According to HSE, O-vacancy defect near the interface of an amorphous SiO$_{2}$ film on amorphous InGaZnO$_{4}$ (model #2) (3.4 Å from interface 2 in a-InGaZnO$_{4}$, coordinated by 1 Ga, 1 In and 1 Zn) (remark: one site in one model; a metastable level; the glass itself may hold the carrier; this method missed its lab check; includes rebonding) has an E − E$_{V}$ of amorphous InGaZnO$_{4}$ for the vertical +1 → 0 transition of 3.32 eV, an E(q = 0, geometry of q = +1) − E(q = 0, relaxed geometry) of 1.26 eV, an E − E$_{V}$ of amorphous InGaZnO$_{4}$ for the vertical 0 → +1 transition of 0.27 eV, an E(q = +1, geometry of q = 0) − E(q = +1, relaxed geometry) of 1.79 eV and a mass-weighted structural difference between the equilibrium geometries in charge states +1 and 0 of 16.9 amu^½ Å.
At the HSE level, interstitial-type O defect near the boundary of non-crystalline HfO$_{2}$ on non-crystalline InGaZnO$_{4}$ (d = 1.4 Å from interface 1 into a-InGaZnO$_{4}$, bonding: 1 O (q = +2), 1 Ga + 3 Zn (q = -2)) (remark: one site in one model; a metastable level; the glass itself may hold the carrier; the defect moves or rebonds away from this site; this method missed its lab check; includes rebonding) shows an E − E$_{V}$ of amorphous InGaZnO$_{4}$ for the vertical +1 → 0 transition of 3.38 eV, an E(q = 0, geometry of q = +1) − E(q = 0, relaxed geometry) of 2.50 eV and a mass-weighted structural difference between the equilibrium geometries in charge states +1 and 0 of 30.8 amu^½ Å.